[DFT-PBE] NiTi (space group P21/m), (010) surface, 11.9 Å film (remark: doubtful: it includes the strain energy of another functional's geometry): γ_surf = 2.2 J/m2